Calculated properties

When Ru$_6$ZnAl$_5$ (space group Immm, orthorhombic) is calculated with r²SCAN, the unscreened plasma energy of free electrons is 6.17 eV, the least unscreened plasma energy over polarisations is 5.79 eV, the lowest plasmon is 20.77 eV, the plasmonic quality −ε1/ε2 at 633 nm is 1.9, the sunlight absorbed by an opaque piece is 29 % and the daylight through a 10 nm film is 63 %. When Cs$_3$CdPu$_2$S$_6$ (space group C2/m, monoclinic) is calculated with HSE, the computed band gap is 0.22 eV. When ZnGa$_4$ (space group P4/mmm, tetragonal) is calculated with r²SCAN, the resistivity times mean free path along worst axis is 10.0 ×10⁻¹⁶ Ω m². When Ni$_{14}$GeSb (space group P4/mmm, tetragonal) is calculated with r²SCAN, the net moment is 0.00 μB per atom. When Rh$_2$Si (space group Fm$\bar{3}$m, cubic) is calculated with r²SCAN, the energy of formation is -0.74 eV per atom. When MnVTe$_3$ (space group P2$_1$/m, monoclinic) is calculated with r2SCAN+rVV10, the elastic constant (C46) is 7.6 GPa. When BiTaO4 (space group Pnna) is calculated with r²SCAN, the elastic constant (C11) is 207 GPa, the elastic constant (C12) is 45.5 GPa, the elastic constant (C13) is 77.8 GPa, the elastic constant (C22) is 191 GPa, the elastic constant (C23) is 67.6 GPa and the elastic constant (C33) is 164 GPa. When Li$_6$AsS$_5$At (space group P1, triclinic) is calculated with HSE, the computed least direct gap is 2.28 eV, the computed band gap with spin-orbit coupling is 1.83 eV and the computed least direct gap with spin-orbit coupling is 1.83 eV. We ran r²SCAN on Ir$_8$Cu (space group I4/mmm, tetragonal) and found that its states at the Fermi level per eV per atom of its element (Ir 5d) is 1.00 and its states at the Fermi level per eV per atom of its element (Cu 3d) is 0.37. When YPd$_3$Ag$_2$ (space group Cmmm, orthorhombic) is calculated with r²SCAN, the field gradient Vzz (Y) is 2.69 ×10²¹ V/m², the field gradient's asymmetry (Y) is 0.43, the field gradient Vzz (Ag) is -5.55 ×10²¹ V/m² and the field gradient's asymmetry (Ag) is 0.31. We ran r²SCAN on CoNi2As4 (space group C2/m) and found that its mean Bader charge (Co) is 0.13 e, its mean Bader charge (Ni) is 0.10 e and its mean Bader charge (As) is -0.08 e. We ran r2SCAN+rVV10 on NaLiCu$_2$I$_4$ (space group I$\bar{4}$2m, tetragonal) and found that its electron density of states mass is 0.26 m_e, its effective density of conduction states at 300 K is 3.4e+18 per cm³, its distance to the next conduction band is 0.96 eV, its hole mass is 1.8 m_e, its hole density of states mass is 3.8 m_e and its effective density of valence states at 300 K is 1.9e+20 per cm³.